(100) silicon with a 2×1 dimer reconstruction and every dimer atom singly H-terminated, etch step (*Si)2(*SiH)SiCl + HF(g) → (*Si)2SiClF + *SiH2 (HF breaking the Si-Si dimer bond), cell area 1.18 nm² by r2SCAN+rVV10 -> Si-F distance at the transition state (a bond that the reaction forms) 2.01 Å, Si-H distance at the transition state (a bond that the reaction forms) 1.92 Å, F-H distance at the transition state (a bond that the reaction breaks) 1.06 Å, Si-Si distance at the transition state (a bond that the reaction breaks) 2.94 Å, lower bound on the transition state's imaginary frequency 503 cm-1
Si$_{0.5}$Ge$_{0.5}$(100) with Si–OH and Ge–H on every dimer, alternating between the two sides of the row, etch step (*Ge)(*GeH)(*Si)Si(OH) + HF(g) + H2O(g) → (*Ge)(*GeH)(*Si)SiF + H2O(g) + H2O(g) (HF replacing OH, with H2O as the proton's relay), attack on the 1.66 Å bond of Si, initial distances to O, Si, Ge and Ge of 1.66, 2.36, 2.40 and 2.47 Å respectively, 1.22 nm² slab cell by r2SCAN+rVV10 (remark: one random arrangement of the alloy; the saddle covers only part of the step) -> Si-F distance at the transition state (a bond that the reaction forms) 1.73 Å, O-H distance at the transition state (a bond that the reaction forms, shorter of two) 0.99 Å, O-H distance at the transition state (a bond that the reaction forms, longer of two) 1.42 Å, F-H distance at the transition state (a bond that the reaction breaks) 1.87 Å, O-H distance at the transition state (a bond that the reaction breaks) 1.08 Å, Si-O distance at the transition state (a bond that the reaction breaks) 1.75 Å